Q: What does r2SCAN+U give for Na<sub>2</sub>SrUBr<sub>8</sub> (P2/m)?
A: The effective density of states in the valence band at 300 K is 2.1e+20 per cm³, the splitting between the top valence band and the next same-spin band is 0.00 eV and the absolute VBM↑–VBM↓ separation is 0.06 eV.

Task: estimate the DFT-r2SCAN result for Y<sub>3</sub>ScC<sub>2</sub>S<sub>2</sub> (P3m1).
Answer: mean Bader charge on yttrium atoms 1.87 e, mean Bader charge on scandium atoms 1.80 e, mean Bader charge on carbon atoms -2.25 e and mean Bader charge on sulfur atoms -1.44 e

Q: What does DFT-r2SCAN give for BaAuSi (P-6m2)?
A: The unscreened plasma energy of the conduction electrons is 4.45 eV, the lowest unscreened intraband plasma energy over electric-field directions is 1.35 eV, the lowest plasmon energy ħω_pl is 3.00 eV, the interband absorption onset energy is 0.35 eV, the extent of the optically clear region above the plasmon energy is 0.00 eV and the −Re(ε)/Im(ε) at a wavelength of 633 nm is 0.46.

Task: estimate the DFT-r2SCAN result for La<sub>2</sub>Ir<sub>3</sub>ZnAl<sub>4</sub> (P-4m2).
Answer: E<sub>form</sub> -0.80 eV atom⁻¹

Q: What does r2SCAN+U+rVV10 give for CsMoH<sub>2</sub>Cl<sub>8</sub> (P-1)?
A: The centre of gravity of the occupied Cl 3p states with respect to the top of the valence band is -1.94 eV.

Task: estimate the r2SCAN+rVV10 result for NaBiMgCl<sub>6</sub> (P-31c).
Answer: mean Bader charge on sodium atoms 0.89 e, mean Bader charge on bismuth atoms 1.77 e, mean Bader charge on magnesium atoms 1.74 e and mean Bader charge on chlorine atoms -0.73 e

Task: estimate the r2SCAN+rVV10 result for scandium sesquitelluride (Sc<sub>2</sub>Te<sub>3</sub>) (C2/c).
Answer: scandium 3d occupation number per atom 1.7, centre of gravity of the occupied Sc 3d states with respect to the top of the valence band -2.65 eV, tellurium 5s occupation number per atom 1.8, centre of gravity of the occupied Te 5s states with respect to the top of the valence band -11.08 eV, tellurium 5p occupation number per atom 4.6 and centre of gravity of the occupied Te 5p states with respect to the top of the valence band -2.66 eV

Q: What does DFT-r2SCAN give for Ca<sub>2</sub>CrAl<sub>3</sub> (P6<sub>3</sub>/mmc)?
A: The ρλ product along the least favorable axis is 218 ×10⁻¹⁶ Ω m².